Calculated properties

Q: What does r2SCAN+rVV10 give for Mg_5/H:Si(100)-(2×1), each dimer atom singly H-capped (lowest heaped or upright form)?
A: The shortest Mg-Mg distance within the cluster is 2.95 Å, the shortest distance to a surface H atom is 2.26 Å, the net Bader charge on the cluster is 2.84 e, the net Hirshfeld spin moment on the cluster is 0.0 μB and the adhesion energy against the free cluster frozen in this shape (positive if bound) is 1.93 eV.

Task: estimate the r2SCAN+rVV10 result for Mg_2 cluster adsorbed on Ta(110) (lowest flat-lying form).
Answer: shortest Mg-Mg distance within the cluster 3.48 Å, shortest distance to a surface Ta atom 2.86 Å, net Bader charge on the cluster 2.04 e, net Hirshfeld spin moment on the cluster 0.0 μB and adhesion energy against the free cluster frozen in this shape (positive if bound) 4.53 eV